DFT results

formula	space group	system	method	remark	result
Cd2Al4Cr3Te12	No. 12	(001) slab	r2SCAN+rVV10	-	work function Φ 4.56 eV
Ir9(NH3)2(AsS)9	No. 4	-	rev-vdW-DF2	-	net magnetic moment μ 0.00 μ_B/atom
ThCu4Zn	No. 216	(111) slab	r2SCAN	-	surface formation energy 1.56 J m⁻²
NaLaNi4In4	P2/m	(100) surface	r2SCAN	on the Na side of (100), C next to In and Ni, O to In and Na	activation barrier E_a for dissociative adsorption of CO(g) calculated with the r2SCAN functional 0.47 eV; CO dissociation barrier relative to the adsorbed molecule at the r2SCAN level 1.61 eV; r2SCAN transition-state energy for CO dissociation 0.47 eV
CrFe2	No. 164	(11-21) slab	r2SCAN	-	surface formation energy 2.47 J m⁻²
RbAu(OH)4	No. 23	-	r2SCAN+rVV10	-	net magnetic moment μ 0.00 μ_B/atom
BN	No. 160	(11-20) slab	r2SCAN+rVV10	-	VBM depth below vacuum 6.09 eV
Li2Ni2Mo3O12	No. 15	-	r2SCAN+U	-	maximum local magnetic moment 1.70 μ_B; saturation magnetization 0.00 T; energy advantage of parallel spin alignment over the best alternative arrangement -1 meV per magnetic atom
Si15C17	No. 111	(110) slab	r2SCAN	-	VBM depth below vacuum 5.16 eV
ZnTeO4	No. 60	-	r2SCAN+rVV10	-	E_f -1.34 eV/atom
CaAl2ThO6	No. 11	-	HSE06	-	theoretical minimum vertical gap between the valence and conduction bands 6.38 eV
AlSiTe3	P-31m	-	r2SCAN+D4	-	crystallographic density D_x 4.95 g/cc; ΔE vs. competing phases -8 meV/atom
MgCoO3	No. 2	-	r2SCAN+U	-	E_f -1.76 eV/atom
Zr2MnFeSi2	No. 26	-	r2SCAN	-	E_f -0.72 eV/atom
Zr2ZnGa5	No. 139	-	r2SCAN	-	crystallographic density D_x 7.37 g/cc; ΔE vs. competing phases 5 meV/atom; cohesive energy 3.90 eV/atom; density of states at the Fermi level 0.22 per eV per atom
Mg8InTe6Se3	No. 1	-	HSEsol	-	volume per atom 30.9 Å^3/atom